DFT results

When orthorhombic Ga2InAsSb2 [Imm2] (+3% uniaxial strain along [001]) is calculated with r²SCAN (remark: without LO-TO splitting), the highest optical phonon frequency at Γ is 228 cm⁻¹.